{"formula": "CrPS3", "sg": "Pnma, no. 62", "xc": "r²SCAN+rVV10", "largest spin moment within a sphere [μB]": 2.57, "best other order less best altermagnet [meV per magnetic atom]": -3.3}
{"formula": "SrMgMn(PO4)2", "sg": "P-1, no. 2", "xc": "r²SCAN+U", "largest spin moment within a sphere [μB]": 4.14}
{"formula": "CuSc2B4O10", "sg": "P21/c", "xc": "r²SCAN+U", "largest spin moment within a sphere [μB]": 0.71, "mean spin splitting in the top 1 eV of filled states [eV]": 0.023, "mean spin splitting in the bottom 1 eV of empty states [eV]": 0.004, "best other order less best altermagnet [meV per magnetic atom]": 0.1}
{"formula": "CaBiGa2O6", "sg": "R3", "xc": "r²SCAN", "largest spin moment within a sphere [μB]": 0.19}